Crystal & Symmetry & Case & Method & Remark & Result \\
\hline
titanium disilicide (TiSi2) & Cmcm & C49 structure, axes a < c < b, in shear on (001) along [100], other stresses relaxed & DFT-r2SCAN & - & Si–Si distance for the most elongated Si–Si neighbor pair under 0% shear strain 2.507 angstrom; Si–Si distance for the most elongated Si–Si neighbor pair under 1.4% shear strain 2.525 angstrom; Si–Si distance for the most elongated Si–Si neighbor pair under 3.5% shear strain 2.554 angstrom; Si–Si distance for the most elongated Si–Si neighbor pair under 7% shear strain 2.606 angstrom; Si–Si distance for the most elongated Si–Si neighbor pair under 10.5% shear strain 2.663 angstrom; Si–Si distance for the most elongated Si–Si neighbor pair under 14% shear strain 2.725 angstrom \\
CoSi2 & Fm-3m & fluorite-type structure, in shear on (110) along [001], other stresses relaxed & DFT-r2SCAN & past the first instability in r2SCAN & Si–Si distance for the most elongated Si–Si neighbor pair under 14% shear strain 2.896 angstrom \\